| Formula | Space group | Case | Functional | Remark | Result |
|---|---|---|---|---|---|
| cyclo[CCHCHCHCHCH]* + O* → cyclo[CCCHCHCHCH]* + OH* on Rh(211) | - | - | rev-vdW-DF2 | this method missed its lab check | activation barrier with respect to the separately adsorbed reactants 1.25 eV |
| 4H-SiC | - | Si vacancy adjacent to the C vacancy (VSi–VC), 4H polytype, charge -1, spin 1/2, on the quasi-cubic site of C and the quasi-cubic site of Si, about Cs symmetry, nucleus: Si with 4 C at 1.81 to 1.91 Å, 3.67 Å from the atom with the most spin, mean of 2 alike | HSE | - | N↑ − N↓ in the atom's Voronoi cell 0.001 electrons; p-orbital spin population in the atom's PAW sphere -0.002 electrons; d-projected spin magnetization within the atom's PAW sphere 0.002 electrons |
| AlH(CH$_3$)F* ⟶ AlH(CH$_3$)* + F* at the Al-terminated (110) facet of γ-phase TiAl | - | - | optB88-vdW//rev-vdW-DF2 | this method puts whole depositions too far uphill | ΔE of reaction with adsorbates at infinite separation 0.35 eV |
| H/Si(110) surface, H-covered everywhere but the reaction site | - | reaction SiHCl3(g) → SiHCl2* + Cl* (dissociative adsorption) at two bonded surface atoms (bare Si and bare Si), 1.25 nm² simulation cell | HSE06-D3(BJ)//r2SCAN+rVV10 with a CCSD(T) cluster correction | r2SCAN+rVV10 missed its lab check on barriers | surface reaction barrier from the adsorbed reactant, E$_{act}$ 0.28 eV; transition-state energy relative to the separated reactants -0.14 eV; activation energy for the back reaction 2.33 eV; energetic span δE, max(E$_j$ − E$_i$) with state j after state i 0.28 eV |
| bulk SiGe (F-43m) in which Sn substitutes for 6.25% of the Ge (N_Sn = 1.5×10²¹ cm⁻³) | - | ordered alloy, neutral dopants in a periodic supercell, undoped r2SCAN lattice parameters, without SOC | TASK on r2SCAN geometries | not checked against measurements | number of mobile carriers per dopant in the bands of the host 0.00 |
| monoclinic (P21/c) ZrO2 with Sc on 3.12% of the cation sites and Nb on 3.12% of the cation sites | - | stress-free, one quasi-random Zr30ScNbO64 cell | r2SCAN+rVV10 | - | effective coordination number around O 3.4; mean interatomic distance from O to its bonded neighbors 2.138 Å |
| amorphous In-Ga-Zn-O (In:Ga:Zn = 4:1:1) | - | In atom (bonded to 5 O at 2.04 to 2.24 Å), defect-free, melt-quenched sample 3 | HSE06 on r2SCAN geometries | such values missed their lab check, which had only other elements; a learned potential made the glass | indium-115 quadrupolar coupling C_Q 234 MHz |
| first transition state in the aqueous cleavage of the Si-N bond of Si(NH2)3-NHSiH3 (a cluster model of silicon nitride) by acid hydrolysis with H3O⁺ | - | 3 further explicit waters, etchant at 1 mol/L, associative path; at this point: Si-O forms | B3LYP-D4/C-PCM | - | length of the Si–N bond to the leaving group 1.703 Å; absolute value of the imaginary frequency 105 1/cm; bond-forming Si–O distance 2.444 Å; angle of the bond being formed to the leaving-group bond 84 degrees |
| amorphous HfO2 with 6.7 OH per nm² | - | reaction [I]* + HfCl4 → Cl* + [I]HfCl3 at a full inhibitor layer of iodoethane (bound by EtI → C2H5* + I*; 1.7 per nm²), 1.19 nm² cell | optB88-vdW//r2SCAN+rVV10 | not checked against measurements; one patch of a glass that a learned potential made | ΔE, separated reactants → separated products 1.25 eV |
| ScNi2In | Fm-3m | r2SCAN structure | r2SCAN+SOC + Boltzmann transport with a constant relaxation time | the same calculation in r2SCAN missed its lab check on Hall coefficients for a constant mean free path | ordinary Hall coefficient for ω$_{cτ}$ ≪ 1 at 295 K (R$_H$ < 0 for electrons) 0.620 ×10⁻¹⁰ m³/C |
| amorphous In-Ga-Zn-O (In:Ga:Zn = 2:2:1) | - | In atom (bonded to 6 O at 2.14 to 2.37 Å), defect-free, melt-quenched sample 7 | r2SCAN with semicore states | such values missed their lab check, which had only other elements; a learned potential made the glass | indium-115 quadrupolar coupling C_Q -149 MHz |
| h-AlN (layers fixed flat) with 25% In on the cation sublattice in fully substituted c-axis columns | - | Al$_{36}$In$_{12}$N$_{48}$ periodic cell, no epitaxial constraint, relaxed lattice | GGA-PBEsol | not checked against measurements | a-axis lattice parameter 3.397 Å; lattice parameter c 4.430 Å |
| β-Si3N4(0001) with 6.0 OH and 6.0 NH per nm², carrying the product of O-H* + MoOF4 → O-MoOF3* + HF | - | H2 adsorbed, 1.50 nm² periodic slab model | r2SCAN+rVV10 | the precursor's own reaction is doubtful; the slab has a lower form | difference in cell dipole moment, after minus before adsorption (positive if its positive end points outward) 0.01 e Å; shift in the adsorption energy due to zero-point vibrations 0.07 eV; entropy change on adsorption (harmonic approximation, 250 °C, 1 bar) -83 J/(mol K) |
| polar orthorhombic (Pca21) ZrO2 | - | (001) film at +3% biaxial strain | r2SCAN+rVV10 | - | average Bader charge of Zr 2.69 e; average Bader charge of O -1.35 e |
| Mo$_5$Si$_3$ | I4/mcm | 0.2 at.% Mo-rich | r2SCAN + transition-state theory with r2SCAN vibrations | this method missed its lab check on diffusion in compounds; a lower path may exist | Arrhenius activation energy of the basal-plane mass-transport diffusion coefficient of Mo (not the tracer coefficient) at 300 °C 5.07 eV; log10 of the mass-transport (not tracer) diffusion coefficient of Mo in cm²/s at 100 °C in the basal plane -70.2; log10 of the mass-transport (not tracer) diffusion coefficient of Mo in cm²/s at 300 °C in the basal plane -46.9; log10 of the mass-transport (not tracer) diffusion coefficient of Mo in cm²/s at 400 °C in the basal plane -40.1; D$_0$ of Mo for net transport (not tracer), ⟂ c 0.005 cm²/s; activation volume for net-transport (non-tracer) diffusion of Mo in the basal plane 0.92 atomic volumes |
| regular Si-N bond near the interface of nitrided SiO2 on Si(001) | - | 1.5 Å into the amorphous SiO2 from interface 1, total charge 0, reaction: Si-N + H2 → Si-H + H-N | HSE06 + transition-state theory with a kT/h prefactor | one path at one site in one model; may include a change elsewhere in the stack; not checked against measurements | log10 of the backward rate constant in s⁻¹, including ZPE correction, at 125 °C -9.2; log10 of the backward rate constant in s⁻¹, including ZPE correction, at 400 °C 0.0 |
| amorphous In-Zn-O with In:Zn = 1:3 | - | O atom (bonded to 1 In and 3 Zn; 2.96 Å from the defect) at an O vacancy (charge +2; the missing O was bonded to 1 In and 3 Zn; nearest metals Zn at 1.7 Å, In at 2.0 Å, Zn at 2.6 Å, Zn at 3.1 Å and Zn at 3.2 Å) | LAK on r2SCAN geometries | such values missed their lab check; a learned potential made the glass | NQCC C_Q for ¹⁷O 2.84 MHz |
| TaN | Fm$\bar{3}$m | [100] tensile deformation with full transverse and shear relaxation | r²SCAN | in r2SCAN the structure is unstable, or nearly so, even before it's strained | strain perpendicular to both the pulling direction and [010] at 1% axial extension -0.2 %; strain perpendicular to both the pulling direction and [010] at 2.5% axial extension -0.4 %; strain perpendicular to both the pulling direction and [010] at 5% axial extension -0.9 %; strain perpendicular to both the pulling direction and [010] at 7.5% axial extension -1.4 %; strain perpendicular to both the pulling direction and [010] at 10% axial extension -1.8 %; strain perpendicular to both the pulling direction and [010] at 11.6% axial extension -2.1 % |
| glassy Ga$_2$O$_3$ | - | O atom (bonded to 3 Ga at 1.86 to 1.95 Å) (the 2nd highest in coupling of 3 such), defect-free, melt-quenched sample 1 | LAK on r2SCAN geometries | such values missed their lab check; a learned potential made the glass | NQCC C_Q for ¹⁷O 5.49 MHz |
| gaseous V(OiPr)3 | - | name: triisopropoxovanadium | binary-encounter-Bethe (BEB) theory on Hartree-Fock orbitals with an ωB97M-V threshold | not checked against measurements; Hartree-Fock's electronic state may differ from DFT's | maximum total electron-impact ionization cross section 30.7 Å²; electron energy at the ionization cross section maximum 83 eV |
| amorphous InGaZnO4 | - | O atom (neighbours In at 2.10 Å (which has 5 O), In at 2.12 Å (5 O), In at 2.13 Å (5 O); 2.85 Å from the defect) at an O vacancy (charge +2; the missing O was bonded to 1 In, 1 Ga and 1 Zn; nearest metals Zn at 2.3 Å, In at 2.6 Å, Ga at 2.7 Å, Zn at 3.2 Å and In at 3.4 Å), 1 eV broadening, energy scale calibrated to ZnO's measured peak | r2SCAN with a full core hole | such values missed their lab check; a learned potential made the glass | O K-edge XANES onset energy at σ = 0.25 Mb 531.25 eV; O K-edge absorption centroid position in the 528–548 eV window 538.36 eV; energy of the 1st of 4 peaks in the oxygen K-edge X-ray absorption spectrum 532.7 eV; absorption peak position E$_{peak}$ at the O K edge (peak 2 of 4) 537.0 eV; energy of the 3rd of 4 peaks in the O K-edge XAS spectrum 539.8 eV; 4th peak energy in O K-XANES (of 4 peaks) 543.0 eV |
| amorphous Ta$_2$O$_5$ surface bearing 4.7 OH groups per nm² | - | reaction O-[C4H12NSi]* + MoO2Cl2 → O-MoOCl2(O[C4H12NSi])* at a full inhibitor layer of bis(dimethylamino)dimethylsilane (bound by SiMe2(NMe2)2 + H* → SiC4H12N* + C2H7N; 3.1 per nm²), 1.27 nm² supercell, gas pressure 10 Pa | transition-state theory on HSE06-D3(BJ)//r2SCAN+rVV10 | not checked against measurements; one patch of a glass that a learned potential made; the product can fall back, so it assumes a further step that takes 1 s; the slab has a lower form; with estimated vibrations | log10(r$_{net}$ / s⁻¹) per site at 250 °C, competing reactions neglected -15.0; log10(r$_{net}$ / s⁻¹) per site at 400 °C, competing reactions neglected -13.0; log10(r$_{net}$ / s⁻¹) per site at 550 °C, competing reactions neglected -13.2 |
| SiMe3(OMe) adsorbed on bare Cu(111) | - | coverage 1.14 per nm², intact | rev-vdW-DF2 | the same calculation in r2SCAN+rVV10 missed its lab check | energy of adsorption, negative when adsorption is favorable -0.50 eV |
| gas-phase dissociation In(NMe2) → In + NMe2 | - | - | PBE0-D3(BJ)//ωB97X-D3(BJ) | not checked against measurements | bond dissociation energy D_0 2.36 eV |
| gaseous Sn(CH2tBu)Cl3 | - | name: trichloro(neopentyl)tin | ωB97M-V without VV10//ωB97X-D3(BJ) | - | net dipole moment 4.20 D |
| fcc Rh(111) / Ir2Si-terminated MnP-type IrSi(101) junction | - | layers bottom-up, 12:3 surface cells, max. strain 2.4%, close-packed directions parallel | PBEsol + Landauer transport | the same calculation in r2SCAN missed its lab check on sharp joins of pure metals; an idealized interface; may not be converged; a lower structure may exist | ASR (area-specific resistance) 5.31 fΩ m²; mean electron reflection probability for incidence from the lower Rh 94.0 %; averaged electron reflection probability from the overlying IrSi side 41.8 %; Landauer–Büttiker conductance per unit area 0.1280 ×10¹⁵ S/m² |
| the aqueous cleavage of the B-O bond of BF2-OSi(OH)3 (a cluster model of borosilicate glass) by F⁻ | - | 3 further explicit waters, etchant at 1 mol/L, associative path | DLPNO-CCSD(T)/CBS//B3LYP-D4 plus ωB97M-V/SMD solvation | this method missed its lab check; no saddle was found, so a constrained structure stands in for it; in ωB97M-V/SMD it lies below a neighboring minimum, so is no barrier from that side | ΔG$_{TS1}$ relative to the sum of the isolated reactants (B–O bond making, T = 25 °C) 14.2 kJ mol⁻¹ |
| perovskite SrTiO$_3$ with 1 Ti replaced by Nb and 1 O by N in a supercell of 8 formula units | - | minimum-energy configuration among those sampled, fully optimized, P1 symmetry, a ≤ b ≤ c in pseudocubic notation | GGA-PBEsol | the same calculation in r2SCAN+rVV10 missed its lab check; the cell is polar, so this may be a frozen ferroelectric's response; omits the quantum motion that keeps real SrTiO3 non-polar | soft-mode wavenumber along a 37 1/cm; ω$_{soft}$ (E ∥ b) 37 1/cm; soft-mode frequency ω$_s$ in the c direction 37 1/cm; Δε$_{soft}$/ε$_{ion}$ along a 0.10; relative contribution of the soft mode to the lattice dielectric constant along b 0.13; soft-mode fraction of the ionic dielectric constant along c 0.14 |
| amorphous In-Ga-Zn-O (In:Ga:Zn = 5:1:3) | - | In atom (bonded to 6 O at 2.12 to 2.58 Å), defect-free, melt-quenched sample 3 | LAK on r2SCAN geometries | such values missed their lab check, which had only other elements; a learned potential made the glass | indium-115 quadrupolar coupling C_Q 179 MHz |
| TiCl4 adsorbed on bare Pd(111) | - | coverage 0.95 per nm², intact | r2SCAN+rVV10 in VASP | this method missed its lab check | energy of adsorption, negative when adsorption is favorable -2.21 eV |
| clean C54-TiSi$_2$(001) surface | - | reaction [C5H7O2]* + Ru(tmm)(CO)3 → [C5H7O2]Ru(tmm)(CO)2* + CO (Ru(tmm)(CO)3 = tricarbonyl(trimethylenemethane)ruthenium) at a full inhibitor layer of acetylacetone (enol) (bound by Hacac → C5H7O2* + H*; 2.6 per nm²), 1.57 nm² periodic slab model | rev-vdW-DF2//r2SCAN+rVV10 | not checked against measurements; a higher saddle may lie on the way; from a constrained structure, not a true saddle; the slab has a lower form | transition-state energy relative to the separated reactants 2.33 eV; E$_{TS}$ − E$_{IS}$, with the adsorbed state as initial state (IS) 2.74 eV |
| formation of SiH$_2$SiH$_2$* and SiH$_3$* from SiH$_3$SiH$_2$SiH$_2$* on (10$\bar{1}$1)-oriented hexagonal MoSi$_2$ with a terminating Si layer | - | - | harmonic transition-state theory on RPBE//rev-vdW-DF2 | only an estimate, as no saddle converged; further bonds break past the saddle | log10 of the site-normalized backward rate constant in s⁻¹ at unit coverages, 300 °C -0.6 |